Simulation summary

HSE06 gives ordered YTe0.5Se0.5 (R3m) (-1.5% [11-20] uniaxial strain) a mean atomic volume of 26.1 Å3/atom. LDA predicts that CaMgRh2N2 (Fmmm) has a theoretical band-gap energy of 0.00 eV. PBEsol predicts that AgCuAl (P-3m1) (using the PtCuAl cell parameters) has an average DOS within approximately ±0.2 eV of the Fermi level of 0.217 states/eV per atom, a ħω_p (directional average) of 8.101 eV, a basal-plane Drude plasma energy ħω_p of 8.356 eV, a ħω_p,c of 7.565 eV, a ⟨ρλ⟩ (orientational average) of 9.444 10⁻¹⁶ Ω m² and a basal-plane ρλ of 8.883 10⁻¹⁶ Ω m². PBEsol gives Sr6SnS8 (Fm-3m) (using the Ca6SnS8 cell parameters) (remark: doubtful) a one-third of the trace of the high-frequency dielectric tensor of 5.429 and a long-wavelength index of refraction (isotropic average) of 2.330. PBEsol predicts that KZn2BSe3Cl2 (R32) has a hole eff. mass (directional harmonic avg.) of 0.542 mₑ. HSE06 gives Cu2TlBSe4 (I-4) an average electron effective mass of 0.11 mₑ. PBEsol predicts that Ga3BAsBi3 (Cm) has a bulk modulus K of 54 GPa. r2SCAN-L predicts that TiPt2S2Se4 (P3m1) has an average DOS within approximately ±0.2 eV of the Fermi level of 0.231 states/eV per atom. PET-OMat-S (machine-learned potential) gives In4BAs3Sb2 (Cm) (remark: without LO-TO splitting) a highest Γ-point phonon frequency of 541 cm⁻¹. PBEsol gives Si3C (Pmn2_1) (-1% (100) biaxial strain) (remark: doubtful) an electron-phonon coupling strength λ of 0.283 and an electron mean free path (EMFP) at room temperature of 12.04 nm. PET-OMAD-S (machine-learned potential) gives Au5Ag (Cmmm) (-0.5% uniaxial strain along [010]) (remark: without LO-TO splitting) a highest Γ-point phonon frequency of 150 cm⁻¹. HSEsol gives MgAl2O4 spinel (Fd-3m) (-1.5% uniaxial strain along [111]) a theoretical band-gap energy of 7.10 eV.